{"formula": "LaIr2B2N", "sg": "I4/mmm", "case": "-0.8% uniaxial strain parallel to [001]", "xc": "PBEsol", "remark": "without LO-TO splitting", "highest optical phonon frequency at Γ [1/cm]": 1139}
{"formula": "GaAlO2", "sg": "R-3m", "case": "-2.4% uniaxial strain along [1-100]", "xc": "r2SCAN", "remark": "without LO-TO splitting", "highest optical phonon frequency at Γ [1/cm]": 734}